1. Co3AuAl4 (P3m1): HSE06 total magnetic moment per atom 0.7 Bohr magnetons per atom
2. hafnium titanium bromide HfTiBr$_6$ (P$\bar{3}$1m, trigonal), +1.5% biaxial strain in the (11-20) plane: rev-vdW-DF2 (remark: doubtful: the k-mesh, or the interpolation on it, may be too coarse) total magnetic moment per atom 0.1 Bohr magnetons per atom
3. RaMnTeO$_6$ (P312, trigonal), at 2 GPa: DD-r2SCANH total magnetic moment per atom 0.3 Bohr magnetons per atom
4. intermetallic HfV (Pm$\bar{3}$m, cubic), spins up-up-down-down: PBEsol+SOC total magnetic moment per atom 0.0 Bohr magnetons per atom
5. cobalt palladium tin antimonide Co$_6$Pd$_2$Sn$_3$Sb (Pmm2, orthorhombic): vdW-DF-cx total magnetic moment per atom 0.4 Bohr magnetons per atom
6. chromium sulfide CrS$_2$ (C2/m, monoclinic), on the lattice of TiS2: rev-vdW-DF2 total magnetic moment per atom 0.7 Bohr magnetons per atom
7. intermetallic MoRuCo$_4$ (F$\bar{4}$3m, cubic): rMS-RPBEl total magnetic moment per atom 1.1 Bohr magnetons per atom
8. intermetallic VNi$_7$ (Fm$\bar{3}$m, cubic), +2% biaxial strain in the (001) plane: LDA total magnetic moment per atom 0.1 Bohr magnetons per atom
9. cesium manganese iron chloride CsMnFeCl$_6$ (P$\bar{3}$1c, trigonal): GGA-PBEsol (remark: not the ground state) total magnetic moment per atom 1.0 Bohr magnetons per atom
10. intermetallic MnPb$_2$ (I4/mcm, tetragonal): r²SCAN (remark: not the ground state) total magnetic moment per atom 1.3 Bohr magnetons per atom
11. Ti$_2$Co$_2$Pd$_2$GaAl (P$\bar{4}$m2, tetragonal), on the lattice of Mn2Co2Pd2GaAl: HSE03 total magnetic moment per atom 0.5 Bohr magnetons per atom
12. C$_{12}$H$_{11}$Cl$_3$CoN$_6$ (P$\bar{1}$, triclinic), at 3 GPa: SCAN0 total magnetic moment per atom 0.1 Bohr magnetons per atom
13. intermetallic CoFe (P$\bar{3}$m1, trigonal): LDA total magnetic moment per atom 2.1 Bohr magnetons per atom [experimental value: CoFe (Pm-3m): saturation moment per atom 2.4 μB (nearly complete atomic order)]
14. intermetallic Rh$_5$PtNi$_4$ (P3m1, trigonal): HSE06 (remark: doubtful: the cells may be in different spin or electronic states, so their differences needn't come from the stated change) total magnetic moment per atom 0.8 Bohr magnetons per atom
15. vanadium indium aluminum oxide VIn$_2$AlO$_6$ (R3, rhombohedral): HSE06 total magnetic moment per atom 0.2 Bohr magnetons per atom
16. intermetallic MnRh$_2$Ni$_6$ (C2/m, monoclinic): HISS total magnetic moment per atom 1.2 Bohr magnetons per atom
17. intermetallic Mn$_3$Fe$_2$Pd (P3m1, trigonal), on the lattice of Mn3Fe2Ni: GGA-PBEsol total magnetic moment per atom 0.2 Bohr magnetons per atom
18. intermetallic Hf$_4$NbFe$_5$ (P4/mmm, tetragonal), spins alternating (100) planes: r²SCAN total magnetic moment per atom 0.0 Bohr magnetons per atom
19. intermetallic MnPtCu$_2$ (P4/mmm, tetragonal), at 2.5 GPa: vdW-DF total magnetic moment per atom 1.2 Bohr magnetons per atom
20. iron aluminum germanide Fe$_9$Al$_2$Ge (P$\bar{3}$m1, trigonal): GGA-PBEsol total magnetic moment per atom 1.7 Bohr magnetons per atom
21. Cs2NaVI6 (P-3m1), +1.5% shear strain between [1-100] and [0001]: MS0 total magnetic moment per atom 0.2 Bohr magnetons per atom
22. intermetallic MnFe$_5$Ga$_4$ (P4/mmm, tetragonal), +1.12% shear strain between [100] and [001]: HSE06 (remark: doubtful: it relaxed to a cell whose proportions differ from the given one's by over 8%) total magnetic moment per atom 1.8 Bohr magnetons per atom
23. intermetallic MnPd$_5$Bi (P4/mmm, tetragonal), spins up-up-down: GAM total magnetic moment per atom 0.2 Bohr magnetons per atom
24. cobalt platinum nitride Co$_3$PtN (P$\bar{4}$m2, tetragonal): mBEEF (remark: not the ground state) total magnetic moment per atom 0.0 Bohr magnetons per atom